crystal; symmetry; functional; extinction ratio of the wire-grid polariser at a wavelength of 365 nm [dB]; wire-grid polarizer transmittance at 365 nm [%]
Cu3SiS4; I-42m; Meep, on r²SCAN; 4.9; 88